{"compound": "CdCl2-type CoCl2", "space_group": "R-3m, no. 166", "method": "r2SCAN+U+rVV10 fit to orders, mean field", "Néel temperature in the mean-field approximation from a fit to the energies of magnetic configurations [K]": 35}
{"compound": "Li2GeIrO6", "space_group": "Pnn2", "system": "transition: Néel", "method": "r2SCAN fit to orders", "Néel temperature in the mean-field approximation from a fit to the energies of magnetic configurations [K]": 296, "Weiss constant from a fit to ordered spin states [K]": -359, "magnon band width W_mag (fit to spin configurations) [meV]": 53, "spin-wave speed c from a spin model fitted to the energies of magnetic orderings [km/s]": 35.3}